First-principles data

| Formula | Symmetry | System | Method | Remark | Result |
|---|---|---|---|---|---|
| BCuSc | #63 | neutral Sc vacancy (V_Sc), 30 atoms/cell | r2SCAN meta-GGA | - | average outward relaxation of the first-neighbor shell around the defect -0.037 Å; largest displacement of a host atom 0.102 Å |
| CaN2Si | #122 | neutral Ca vacancy (V_Ca), 64 atoms/cell | r2SCAN meta-GGA | - | average outward relaxation of the first-neighbor shell around the defect 0.132 Å; largest displacement of a host atom 0.538 Å |
| AsB3N2 | #156 | neutral B antisite on the As site (B_As) (site 2 of 2), 48 atoms/cell | r2SCAN meta-GGA | - | average outward relaxation of the first-neighbor shell around the defect -0.225 Å; largest displacement of a host atom 0.236 Å |
| CdCu2S3SeSn | #8 | neutral S antisite on the Se site (S_Se), 32 atoms/cell | r2SCAN meta-GGA | - | average outward relaxation of the first-neighbor shell around the defect -0.105 Å; largest displacement of a host atom 0.148 Å |
| Al4CuNi2Pt | #47 | neutral Al antisite on the Cu site (Al_Cu), 32 atoms/cell | r2SCAN meta-GGA | - | average outward relaxation of the first-neighbor shell around the defect 0.018 Å; largest displacement of a host atom 0.129 Å |
| Mg4Pd2Sn5 | #10 | neutral Sn vacancy (V_Sn) (site 2 of 3), 33 atoms/cell | r2SCAN meta-GGA | - | average outward relaxation of the first-neighbor shell around the defect -0.040 Å; largest displacement of a host atom 0.270 Å |
| Al2As7Ga4In | #160 | neutral Al antisite on the As site (Al_As) (site 1 of 7), 42 atoms/cell | r2SCAN meta-GGA | - | average outward relaxation of the first-neighbor shell around the defect 0.015 Å; largest displacement of a host atom 0.068 Å |
| ScAu4Zn3 | P4/mmm | neutral Sc-on-Zn antisite (site 1 of 3), 32-atom cell | r2SCAN meta-GGA | - | average outward relaxation of the first-neighbor shell around the defect 0.040 Å; largest displacement of a host atom 0.041 Å |
| As2BiSr5 | #140 | neutral Sr vacancy (V_Sr) (3-fold site), 32 atoms/cell | r2SCAN meta-GGA | - | average outward relaxation of the first-neighbor shell around the defect 0.109 Å; largest displacement of a host atom 0.376 Å |
| Co7Ge | #25 | neutral Co vacancy (V_Co) (site 1 of 5), 32 atoms/cell | r2SCAN meta-GGA | - | average outward relaxation of the first-neighbor shell around the defect -0.031 Å; largest displacement of a host atom 0.048 Å |
| GeIn4La3 | #140 | neutral Ge vacancy (V_Ge), 32 atoms/cell | r2SCAN meta-GGA | - | average outward relaxation of the first-neighbor shell around the defect 0.194 Å; largest displacement of a host atom 0.262 Å |
| B2GeLa3Rh9 | #164 | neutral Rh vacancy (V_Rh) (14-fold site), 30 atoms/cell | r2SCAN meta-GGA | - | average outward relaxation of the first-neighbor shell around the defect -0.145 Å; largest displacement of a host atom 0.169 Å |
| BeCdHg6Se8 | #111 | neutral Hg vacancy (V_Hg) (site 3 of 3), 32 atoms/cell | DFT (PBEsol) | - | average outward relaxation of the first-neighbor shell around the defect -0.207 Å; largest displacement of a host atom 0.237 Å |
| ordered In0.8Al0.2Sb | #82 | neutral Al vacancy (V_Al), 40 atoms/cell | r2SCAN meta-GGA | - | average outward relaxation of the first-neighbor shell around the defect -0.312 Å; largest displacement of a host atom 0.312 Å |
| Zr3Pd4Sb4 | P1 | neutral Sb vacancy (site 3 of 4), 33-atom cell | r2SCAN meta-GGA | - | average outward relaxation of the first-neighbor shell around the defect -0.137 Å; largest displacement of a host atom 0.235 Å |
| ordered Sn0.1875Ge0.8125 | #8 | neutral Sn vacancy (V_Sn) (site 3 of 3), 48 atoms/cell | r2SCAN meta-GGA | doubtful: a label or description may not fit the structure that was computed | average outward relaxation of the first-neighbor shell around the defect -0.699 Å |